- unmodified α-Al2O3(0001) surface, etch step *OH + *OH → *O + H2O(g) (H2O forming from OH and a neighbouring OH; once the site has reacted with 2 HF), A = 1.37 nm² per surface cell: rev-vdW-DF2//r2SCAN+rVV10 (remark: not checked against measurements; other bonds change too; the initial surface may have a lower form) reaction energy (to the separated products, at the best site found) 2.05 eV
- the reaction Al(N(CH3)2)(EtCp)* → Al(N(CH3)2)* + (EtCp)* on Al/Co-terminated CoAl(110): RPBE//rev-vdW-DF2 (remark: this method puts whole depositions too far uphill) reaction energy (each species adsorbed separately) -0.52 eV
- amorphous SiO2 with 4.1 OH per nm², reaction O-H* + Hf(MeCp)2Me(OMe) → O-Hf(MeCp)2Me* + MeOH (Hf(MeCp)2Me(OMe) = methoxo(methyl)bis(methylcyclopentadienyl)hafnium) at a full inhibitor layer of (dimethylamino)trimethylsilane (bound by SiMe3(NMe2) + H* → SiC3H9* + C2H7N; 2.8 per nm²), less one molecule per cell,, 1.45 nm² cell: r2SCAN+rVV10 (remark: not checked against measurements; one patch of a glass that a learned potential made; the slab has a lower form) reaction energy (from the separated reactants to the adsorbed products) -0.45 eV
- dissociation of adsorbed CpH into adsorbed Cp and H on W(110): RPBE//rev-vdW-DF2 (remark: not checked against measurements) reaction energy (each species adsorbed separately) -0.56 eV
- reaction Al(acac)(CH3)* → Al(acac)* + CH3* on Rh(111), acac: acetylacetonate: r2SCAN+rVV10//rev-vdW-DF2 (remark: this method puts whole depositions too far uphill; the slab's lower magnetic state isn't used) reaction energy (each species adsorbed separately) 0.49 eV
- hydroxylated monoclinic HfO2(001), with 7.6 bridging OH per nm², etch step *Hf + *OH + HF(g) + H2O(g) → *Hf-F + H2O(g) + H2O(g) (HF turning OH into H2O, with H2O as the proton's relay), 1.06 nm² cell: r2SCAN+rVV10 (remark: not checked against measurements; other bonds change too) reaction energy (from the separated reactants to the separated products, at the best site found) -0.47 eV
- the reaction MoCp(CO)(NO)* → Mo(CO)(NO)* + (Cp)* on Mo(110): optB88-vdW//rev-vdW-DF2 (remark: this method puts whole depositions too far uphill) reaction energy (each species adsorbed separately) 0.43 eV
- reaction chain-C6* → CCCCC* + C* on Si-terminated tetragonal MoSi2(112), chain-C6: a chain of bare carbon atoms: RPBE//rev-vdW-DF2 (remark: not checked against measurements; the surface itself rearranges) reaction energy (each species adsorbed separately) 0.81 eV
- the reaction CH2C(O)CHC(CH)O* → CH2C(O)CHC(C)O* + H* on Ru(10-11): r2SCAN+rVV10//rev-vdW-DF2 (remark: not checked against measurements) reaction energy (each species adsorbed separately) -0.53 eV
- bare TiN(100), reaction [CH3O]* + Ru(PhEt)(Et-chd) → [CH3O]Ru(PhEt)* + Et-chd (Ru(PhEt)(Et-chd) = (1-ethyl-1,4-cyclohexadiene)(ethylbenzene)ruthenium) at a full inhibitor layer of trimethoxy(propyl)silane (bound by Si(nPr)(OMe)3 → SiC5H13O2* + CH3O*; 1.7 per nm²), 1.78 nm² cell: r2SCAN+rVV10 (remark: not checked against measurements; a spectator ligand has slipped on or left its metal) reaction energy (from the separated reactants to the adsorbed products) -0.02 eV
- dissociation of COH* into OH* and C* on Si-terminated C49 TiSi2(021) (lattice parameters a < c < b): optB88-vdW//rev-vdW-DF2 (remark: not checked against measurements) reaction energy (each species adsorbed separately) -2.04 eV
- a-TiO2 with a surface OH coverage of 4.1 per nm², reaction O-H* + Ru(tmm)(CO)3 → O-Ru(CO)3(tmm·H)* (Ru(tmm)(CO)3 = tricarbonyl(trimethylenemethane)ruthenium) at a full inhibitor layer of pyridine (bound by pyridine + H* → C5H6N*; 1.4 per nm²), slab cell with a surface area of 1.46 nm²: optB88-vdW//r2SCAN+rVV10 (remark: not checked against measurements; one patch of a glass that a learned potential made; the reference layer relaxed to a lower form) reaction energy (from the separated reactants to the adsorbed products) -0.69 eV
- SiClI_ad → SiI_ad + Cl_ad on IrSi (011) (Si-terminated, axes b < a < c): optB88-vdW//rev-vdW-DF2 (remark: not checked against measurements; an adsorbate has partly split) reaction energy (each species adsorbed separately) 0.02 eV
- Si(111), with one Cl on each top Si atom, etch step (*Si)2SiCl2 + Cl2(g) → (*Si)SiCl3 + *SiCl (Cl2 breaking the Si-Si back bond; once the site has reacted with 1 Cl2), 1.15 nm² cell: r2SCAN+rVV10 (remark: not checked against measurements; a ligand bridges two atoms, which the equation doesn't show; an adsorbed atom starts beneath the surface; includes the strain of a crowded layer; other bonds change too) reaction energy (from the separated reactants to the product) -0.78 eV
- Si-rich a-SiN:H with 13 at.% H (Si52N56H16 model), reaction Si-N + H2O → Si-OH + H-N of one molecule with one Si-N bond, at one 1.75 Å bond picked for a low transition state, with the attacked Si bonded to 3 N and 1 Si, and the leaving N to 1 H and 2 Si at angles of 109° and 123° to the bond: r2SCAN on r2SCAN+rVV10 geometries (remark: the same calculation in r2SCAN+rVV10 missed its lab check on reaction energies; the glass is a bond-switching model; the attacked bond doesn't fully break) reaction energy (from the free gas and the empty glass, negative if favourable) -0.91 eV
- SiBrCl2_ads → SiCl2_ads + Br_ads on silicon-terminated NbSi2(10-12): rev-vdW-DF2 (remark: not checked against measurements) reaction energy (each species adsorbed separately) -0.40 eV
- the reaction CCCCC* → CCC* + C2* on Si-terminated TaSi2(10-12): RPBE//rev-vdW-DF2 (remark: not checked against measurements; the surface itself rearranges) reaction energy (each species adsorbed separately) -0.30 eV
- Cl abstraction from adsorbed cyclo[C(CH2CH3)(SiCl2)CHCHCHCH] giving adsorbed cyclo[C(CH2CH3)(SiCl)CHCHCHCH] and adsorbed Cl on Ru/Si-terminated CsCl-type RuSi(110): RPBE//rev-vdW-DF2 (remark: not checked against measurements) reaction energy (each species adsorbed separately) 0.26 eV
- splitting of CH3OH* into CH3* and OH* on the NiSi2(111) surface with silicon as the outermost layer: RPBE//rev-vdW-DF2 (remark: not checked against measurements) reaction energy (each species adsorbed separately) -2.09 eV
- the reaction Ta(CH3O)2(NH)* → Ta(CH3O)(NH)* + CH3O* on N-terminated ε-TaN(10-11): r2SCAN+rVV10//rev-vdW-DF2 (remark: this method puts whole depositions too far uphill) reaction energy (each species adsorbed separately) 0.17 eV
- the reaction Hf(NH)I* → HfNI* + H* on Hf/N-terminated HfN(100): RPBE//rev-vdW-DF2 (remark: this method puts whole depositions too far uphill; the program warned about an electronic state) reaction energy (each species adsorbed separately) 0.33 eV
- amorphous-like RuO2 layer on Ru(0001) with 3.8 surface OH per nm² (modelling Ru's native oxide), reaction O-H* + SiMe3(NMe2) → O-SiMe3* + HNMe2 (SiMe3(NMe2) = (dimethylamino)trimethylsilane), slab cell with a surface area of 1.57 nm²: rev-vdW-DF2//r2SCAN+rVV10 (remark: not checked against measurements; its electronic state is in doubt; one patch of a glass that a learned potential made; other bonds change too) reaction energy (from the separated reactants to the adsorbed products) -2.14 eV, reaction energy (from the separated reactants to the separated products) -0.78 eV, desorption energy of the gaseous product 1.36 eV
- bond-breaking step that turns adsorbed SiHF into adsorbed SiF plus hydrogen adatom on Co/Si-terminated CoSi(100): rev-vdW-DF2 (remark: not checked against measurements) reaction energy (each species adsorbed separately) 0.19 eV
- the reaction CH2C(N)CH2O* → CH2C(CH2)N* + O* on Cu(111): RPBE//rev-vdW-DF2 (remark: not checked against measurements) reaction energy (each species adsorbed separately) 0.56 eV
- the reaction CH3NC(CH3)NCH2* → CH3NC(CH3)NCH* + H* on Al-terminated RuAl(100): optB88-vdW//rev-vdW-DF2 (remark: not checked against measurements) reaction energy (each species adsorbed separately) 0.94 eV
- surface reaction cyclo[C(CHCH)CHCHCHCH](ads) → cyclo[C(CHCH)CCHCHCH](ads) + H(ads) on Ir(211): rev-vdW-DF2 (remark: not checked against measurements) reaction energy (each species adsorbed separately) -0.27 eV
- Ge(001) 2×1 surface without co-adsorbates, reaction In(CH3)2* → InCH3* + CH3* (decomposition of an adsorbed fragment; the group's CH3 moves to a surface Ge atom that is bonded to its site, and its In atom bonds to a surface Ge atom that is two bonds from its site) at neighbouring atoms of two dimers in one row (Ge-In(CH3)2 and Ge-CH3), lateral cell area of 2.56 nm²: HSE06-D3(BJ)//r2SCAN+rVV10 (remark: not checked against measurements; the surface rearranged as it relaxed) reaction energy -0.95 eV
- amorphous Si3N4 with 4.3 NH2 and 4.3 NH per nm², reaction AsH3 → AsH2* + H* (with the H going to the surface's N, opening one of the surface's Si-N bonds), 1.16 nm² cell: HSE06-D3(BJ)//r2SCAN+rVV10 (remark: not checked against measurements; its edge-sharing tetrahedra may be unusually reactive; one patch of a glass that a learned potential made; the slab has a lower form) reaction energy (from the separated reactants to the adsorbed products) -0.28 eV
- H-passivated Si0.75Ge0.25(001)-2×1, except at the reaction site, pseudomorphic to Si with −1.0% in-plane strain, reaction Cl* + H* → HCl(g) (recombinative desorption) at neighbouring atoms of two dimers in one row (Ge-Cl and Ge-H), lateral cell area of 2.36 nm²: HSE06-D3(BJ)//r2SCAN+rVV10 (remark: not checked against measurements; one random arrangement of the alloy) reaction energy (to the separated products) 2.45 eV
- Cu2O(100) with 5.6 bridging OH/nm² (model of native copper oxide), reaction C4H9S* + H2 → BuSH + H* at a full inhibitor layer of butanethiol (bound by BuSH + OH* → C4H9S* + H2O; 5.6 per nm²), slab cell with a surface area of 1.43 nm²: HSE06-D3(BJ)//r2SCAN+rVV10 (remark: r2SCAN+rVV10 missed its lab check on layers' densities and losses) reaction energy (from the separated reactants to the adsorbed products) 1.29 eV, reaction energy (from the separated reactants to the separated products) 1.57 eV, desorption energy of the gaseous product 0.28 eV
- reaction Al(Cp)* → Al* + (Cp)* on Al/Sc-terminated Al3Sc(111): r2SCAN+rVV10//rev-vdW-DF2 (remark: this method puts whole depositions too far uphill) reaction energy (each species adsorbed separately) -0.50 eV
- CH3NHCH_ad → CH3NHC_ad + H_ad on δ-Ni2Si (100) (Ni-terminated, axes b < a < c): optB88-vdW//rev-vdW-DF2 (remark: not checked against measurements) reaction energy (each species adsorbed separately) 0.49 eV